We ran DFT-r2SCAN on Mg4Pd2Zn3 [P-3m1] and found that its width of hyperbolic range is 0.00 eV and its mean interband ε2 from 800 to 2500 nm is 24. We ran r2SCAN+rVV10 on MgBi3 [Imm2] and found that its width of hyperbolic range is 0.00 eV and its mean interband ε2 from 800 to 2500 nm is 45. When La2Mg2Co [P4/mmm] is calculated with DFT-r2SCAN, the width of hyperbolic range is 0.00 eV and the mean interband ε2 from 800 to 2500 nm is 41. When TiFePd4 [Cmmm] is calculated with DFT-r2SCAN, the width of hyperbolic range is 0.00 eV and the mean interband ε2 from 800 to 2500 nm is 35.